First-principles data

compound  symmetry  theory  remark  NaI–NaF mixing energy (Fm3̄m endmembers as reference) [meV atom⁻¹]
Na₄I₃F  Pm3̄m  r2SCAN  doubtful: it includes the strain energy of another functional's geometry  215.6
Na₂IF  P4/mmm  WC  doubtful: it includes the strain energy of another functional's geometry  323.7